{"formula": "LiCaCrN3", "sg": "#9", "xc": "r2SCAN", "ΔH_f [eV/atom]": -0.8}
{"formula": "CsPdF5", "sg": "#1", "case": "without spin polarization", "xc": "r2SCAN+rVV10", "cell volume per atom [Å^3/atom]": 17}
{"formula": "Ba3Ir(CN)3", "sg": "#167", "xc": "r2SCAN", "ΔH_f [eV/atom]": -0.7}
{"formula": "NbBeB", "sg": "#51", "xc": "r2SCAN", "cell volume per atom [Å^3/atom]": 10}
{"formula": "caesium cadmium bromide (CsCdBr3)", "sg": "#74", "case": "gap: HSE06, wavelength: 589, thickness: 500", "xc": "r2SCAN+rVV10 with independent particles and HSE06's gap, where absorption reaches 1 per μm", "remark": "0.43 eV above the gap", "photon energy at α = 1 × 10⁴ cm⁻¹ [eV]": 2.39}
{"formula": "MgMnF4", "sg": "I41md", "xc": "r2SCAN+U+rVV10", "ρ_calc [g cm⁻³]": 3.62, "energy relative to competing phases [meV per atom]": 12}
{"formula": "LiTiNS", "sg": "#59", "xc": "HSE06", "computed direct gap E_g^dir [eV]": 1.30}
{"formula": "EuY2Te4", "sg": "#166", "xc": "PBE", "computed band gap [eV]": 0.1}
{"formula": "Na2CrMoS4", "sg": "#10", "xc": "HSE06", "computed band gap [eV]": 1.8}
{"formula": "manganese(IV) fluoride (MnF4)", "sg": "#121", "xc": "r2SCAN+U", "maximum local moment m_max [Bohr magnetons]": 2.35, "μ_0M [T]": 0.00, "ferromagnetic stabilization energy relative to the lowest competing magnetic order [meV per magnetic atom]": -4}
{"formula": "U2Si", "sg": "#62", "xc": "r2SCAN", "ρ_calc [g cm⁻³]": 13.75, "E_coh [eV/atom]": 5.48, "DOS(E_F) [per eV per atom]": 1.40}
{"formula": "Y2CuTe3I", "sg": "P3m1", "xc": "r2SCAN", "ε_∞ (r2SCAN)": 8.31}
{"formula": "LiNiSbO4", "sg": "#74", "xc": "r2SCAN+U", "ρ_calc [g cm⁻³]": 5.33, "energy relative to competing phases [meV per atom]": 6}
{"formula": "Fe2Zn", "sg": "#227", "xc": "PBE", "maximum local moment m_max [Bohr magnetons]": 1.97, "μ_0M [T]": 1.18, "absolute DOS spin polarization at E_F [%]": 14, "ferromagnetic stabilization energy relative to the lowest competing magnetic order [meV per magnetic atom]": 27}
{"formula": "Rb2BiAs", "sg": "#19", "xc": "r2SCAN+rVV10", "cell volume per atom [Å^3/atom]": 40}
{"formula": "V4B3C2", "sg": "#63", "xc": "PBE", "modulus of rigidity (G) [GPa]": 217.6, "Young's modulus [GPa]": 520}